DFT results

r2SCAN run on trigonal Cr2ZrO8 [P-3m1] finished: bulk modulus = 27 GPa
HSE06 run on monoclinic La16Ga16O47Se [C2] finished: net magnetic moment = 0.00 μB/atom
HSE06+D3 run on tetragonal barium tetrafluorostannate (BaSnF4) [P4/nmm] finished: calculated band gap = 4.42 eV
RPBE run on tetragonal ditungsten boride (W2B) [I4/mcm], (001)-oriented surface finished: adsorption energy of H by RPBE = -0.71 eV, adsorption energy of OH by RPBE = -1.095 eV, adsorption energy of H less that of OH by RPBE = 0.38 eV